Simulation summary

crystal  space group  case  theory  result
AgAl5  P3m1  -  MS1  DOS near E_F (about ±0.4 eV) 0.359 states/eV per atom
fluorite-type In2Pt  -  tin on the platinum site (Sn_Pt), sublattice concentration 1/8  DFT-HSE06  DOS near E_F (about ±0.4 eV) 0.320 states/eV per atom
Ir2Ca3Sr2  P-1  -  DFT-r2SCAN  DOS near E_F (about ±0.4 eV) 0.460 states/eV per atom
V3Mo5  P4/mmm  W substituting for V (site 1 of 2), 1 in 12  DFT-PBEsol  DOS near E_F (about ±0.4 eV) 0.586 states/eV per atom
Ni4PtCo4  I4/mmm  neutral vacancy on the cobalt sublattice (V_Co), 27 atoms per supercell  r²SCAN+rVV10  DOS near E_F (about ±0.4 eV) 0.886 states/eV per atom; spin polarisation in the vicinity of the Fermi level -67.15 %; total magnetic moment per cell 31.04 Bohr magnetons; largest atomic spin magnetic moment 2.093 Bohr magnetons
Pt2SSe3  P3m1  bromine on the selenium site (Br_Se) (site 1 of 3), with 8.33% bromine  r²SCAN+rVV10  DOS near E_F (about ±0.4 eV) 0.289 states/eV per atom
Ca2MgPt4Sn3  P-4m2  -  DFT-PBEsol  DOS near E_F (about ±0.4 eV) 0.518 states/eV per atom
In3NAsSb  Imm2  S substituting for N, 1 in 5  DFT-HSE06  DOS near E_F (about ±0.4 eV) 0.118 states/eV per atom